Computed values

According to rev-vdW-DF2//r2SCAN+rVV10, tetrakis(dimethylamido)hafnium adsorbed on a full inhibitor layer of (3-aminopropyl)triethoxysilane (bound by APTES + H* → SiC7H18NO2* + C2H6O; 1.4 per nm²) on non-crystalline SiO₂ with 4.1 surface OH groups per square nanometer (1.45 nm² cell) (remark: not checked against measurements; one patch of a glass that a learned potential made; the slab has a lower form) has an adsorption energy of the intact molecule, negative when bound of -0.60 eV.
According to r2SCAN+rVV10, ZnEt2 adsorbed on Si0.5Ge0.5(100), with OH on each dimer's Si and H on its Ge, on alternate sides of the row (coverage 0.82 per nm², intact) (remark: not checked against measurements; one random arrangement of the alloy; at best metastable, as a reacted form is lower in r2SCAN+rVV10) has an E_ads (negative for stable adsorption) of -0.85 eV.
At the CCSD(T)//ωB97X-D3(BJ) level, the IrCl⁺ + PF₃ + 2e⁻ channel in electron ionization of gas-phase IrCl(PF₃) (remark: not checked against measurements) shows a thermodynamic energy threshold E_thr at 0 K of 11.46 eV.
According to PBEsol on HSE06+D3(BJ) geometries, the model's 3 Sn atoms bonded to four O and one Al in the SnO in a stack of SnO(001) with an amorphous Al₂O₃ overlayer (remark: atoms' shifts narrowly missed their lab check; one small model of the interface) has an average initial-state Sn 3d core-level shift relative to the mean binding energy inside the SnO of 0.06 eV, a minimum Sn 3d binding-energy shift in the initial-state approximation, referenced to the mean line inside the SnO of -0.20 eV and a maximum initial-state Sn 3d binding energy shift relative to the average line inside the SnO of 0.45 eV.